DFT results

Task: estimate the r²SCAN+rVV10 result for SnSbSe3 (#160).
Answer: net magnetization 0.00 Bohr magnetons per atom

Q: What does DFT-r2SCAN give for La4Mn3O12 (#148)?
A: The net magnetization is 0.00 Bohr magnetons per atom.

Q: What does DFT-r2SCAN give for KTa(BO3)2 (#166)?
A: The net magnetization is 0.00 Bohr magnetons per atom.

Task: estimate the DFT-r2SCAN result for CaSb2 (calcium diantimonide) (#129).
Answer: net magnetization 0.00 Bohr magnetons per atom

Task: estimate the DFT-PBE result for YbHgF4 (#141).
Answer: net magnetization 0.08 Bohr magnetons per atom

Task: estimate the r²SCAN+rVV10 result for Sr2FeSbO6 (Fm-3m).
Answer: net magnetization 0.00 Bohr magnetons per atom

Q: What does DFT-PBE give for DyPdIn (#189) (remark: 4f moments left out)?
A: The net magnetization is 0.00 Bohr magnetons per atom.

Q: What does r²SCAN+D4 give for N2S3O2 (C2/c)?
A: The net magnetization is 0.00 Bohr magnetons per atom.

Task: estimate the DFT-r2SCAN result for BaYCuTe3 (#63).
Answer: net magnetization 0.00 Bohr magnetons per atom

Task: estimate the r²SCAN+rVV10 result for RbCuSb2Te4 (#10).
Answer: net magnetization 0.00 Bohr magnetons per atom

Task: estimate the r²SCAN+U result for Fe9NbO16 (#4).
Answer: net magnetization 0.00 Bohr magnetons per atom

Q: What does DFT-HSE06 give for Rb3OCl (#140)?
A: The net magnetization is 0.00 Bohr magnetons per atom.